Computed values

Within r²SCAN+rVV10, the reaction Hf(MeCp)2Me2 → Hf(MeCp)Me2* + MeCp* (Hf(MeCp)2Me2 = dimethylbis(methylcyclopentadienyl)hafnium) on bare Mo(110) (1.12 nm² cell) (remark: crowded by its periodic images; the saddle covers only part of the step; the saddle may be that of another motion) is found to have a Hf-C distance at the transition state (a bond that the reaction breaks, shortest of 5) of 2.65 Å, a Hf-C distance at the transition state (a bond that the reaction breaks, longest of 5) of 4.67 Å and a lower bound on the transition state's imaginary frequency of 59 cm-1.